r2SCAN run on orthorhombic LaAuZn₃ [Cmcm], (1 1 0) slab, Au-terminated, with La beneath finished: surface formation energy = 0.96 J/m²
r2SCAN+rVV10 with HSE06 band edges run on 2H-moly disulfide [P6₃/mmc], Zn interstitial, growth conditions giving the lowest defect formation energy (remark: further charges may be stable) finished: formation energy (charge +2, Fermi level at VBM) = 0.62 eV, formation energy (charge +1, Fermi level at VBM) = 1.15 eV, formation energy (charge 0, Fermi level at VBM) = 2.00 eV
r2SCAN run on Co₀.₇₅Mn₀.₂₅B [Pnma], randomly mixed alloy finished: average magnitude of the local Co spin moment (atomic spheres) = 0.37 μB, average magnitude of the local Mn spin moment (atomic spheres) = 2.10 μB
r2SCAN with HSE06 band edges run on ScTiSbO6 [P-31c], Ti on Sb's site (remark: further charges may be stable) finished: ZPL energy for electron capture by the 0 charge state = 3.58 eV, Franck–Condon relaxation energy on electron trapping by the 0 charge state = 1.17 eV, average phonon energy for electron capture in charge state 0 = 58 meV, Huang–Rhys factor S (lower bound, electron capture, q = 0) = 20.1, classical barrier for electron capture by multiphonon emission at a center of charge 0 = 1.25 eV, luminescence band maximum for radiative capture of an electron by the defect with charge 0 = 2.41 eV
r2SCAN run on TbMgCo4 [F-43m], (110) surface, ending in 2 Co over TbMgCo2 finished: E_vac − EF = 3.90 eV
HSE06 run on 4H-SiC [P63mc], P on Si's site next to interstitial F finished: net spin magnetic moment ms at defect charge +2 = 0 μB, net spin magnetic moment ms at defect charge 0 = 0 μB
r2SCAN run on cubic Co₂ZrAl [Fm3̄m], (1 1 1) slab, Zr-terminated, with Co beneath finished: E_vac − EF = 2.67 eV
r2SCAN run on wolframite-type gallium orthotantalate [P2/c], neutral O vacancy, Wyckoff position 4g (0.27, 0.39, 0.42), O-rich limit finished: unrelaxed defect formation energy = 6.25 eV, total moment difference (final − initial) = 0.0 μB
r2SCAN run on tetragonal NbVO₅ [P4/nmm], (0 0 1) slab, O-terminated, with Nb and 4 O beneath finished: azimuthally averaged tensile surface stress = 1.1 N/m
r2SCAN run on rhombohedral Ti₂AlN [R3̄m], (101̄4) slab, Ti-terminated, with AlN beneath finished: E_vac − EF = 3.74 eV
HSE06 run on monoclinic LiIO₄ (lithium metaperiodate) [P2₁/c], (1 0 1̄) slab, terminated by a half layer of O, with a half layer of O, O, O, I, 2 Li, I, O, O, 2 O, 2 O and O beneath, from the bulk band edges finished: ionization potential (IP) = 10.27 eV
r2SCAN run on tetragonal FePd₃ [I4/mmm], (1 0 1) slab, terminated by a half layer of Fe, with Pd beneath finished: azimuthally averaged tensile surface stress = 1.0 N/m